Simulation summary

HSE06 run on ZrSnS3Te (P3m1) finished: theoretical band gap = 0.0 eV
PET-OMAD-S (machine-learned potential) run on MoVSi2 (P2/m, No. 10) (remark: without LO-TO splitting) finished: highest Γ-point phonon frequency = 411 cm^-1
vdW-DF2 run on SrPdZnGa (Cm) finished: average DOS within approximately ±0.4 eV of the Fermi level = 0.532 states/eV per atom
r²SCAN run on Pd2CuSn (I4/mmm, No. 139), -3% biaxial strain in the (010) plane finished: softest optical mode frequency at q = 0 (negative if unstable) = 98.44 cm^-1
PBEsol run on Ag4Al (Cmmm, No. 65) finished: B_0 = 96 GPa
WC run on Pd2CuSn2 (P-3m1, No. 164) finished: formation energy from the elements = -0.3 eV atom⁻¹
PBEsol run on SrBaBr2 (R-3m, No. 166) finished: elastic constant C13 = 15.80 GPa, elastic constant C33 = 32.11 GPa, elastic constant C44 = 3.42 GPa, polycrystalline Poisson's ratio ν (Hill average) = 0.375, longitudinal sound velocity v_l (polycrystalline) = 2.557 km/s, polycrystalline shear wave velocity = 1.144 km/s
SevenNet-l3i5 (machine-learned potential) run on Sn7C (Pmm2, No. 25), -0.75% uniaxial strain along [001] finished: mean atomic volume = 30 Å^3/atom
PBEsol run on CuAg2In (I4/mmm, No. 139) finished: mean atomic volume = 16 Å^3/atom
r2SCAN+rVV10 run on MgAg2SiSe4 (I-4, No. 82) finished: formation energy from the elements = -0.6 eV atom⁻¹
SOGGA run on VNbC (R3m, No. 160) finished: ρλ figure of merit for basal-plane transport = 10.33 10⁻¹⁶ Ω m², ρλ figure of merit for c-axis transport = 9.282 10⁻¹⁶ Ω m²
PBEsol run on AgCuSn (Pmc2_1, No. 26) finished: average DOS within approximately ±0.4 eV of the Fermi level = 0.335 states/eV per atom, highest zone-center phonon frequency of the computed cell = 205.9 cm^-1, unscreened plasma energy averaged over polarisation directions = 6.316 eV, ρ_0λ averaged over transport directions = 11.83 10⁻¹⁶ Ω m²
r²SCAN run on Sb2O2S (Pnnm, No. 58) finished: electron effective mass m* = 0.24 m₀
PBEsol run on In5AlNP5 (Cm, No. 8) finished: B_0 = 76 GPa
LDA run on NaAg3ZrSe4 (P-43m, No. 215) (remark: doubtful: it includes the strain energy of another functional's geometry) finished: formation energy from the elements = -0.6 eV atom⁻¹
LDA run on MgZn3S4 (P3m1, No. 156) finished: formation energy from the elements = -1.0 eV atom⁻¹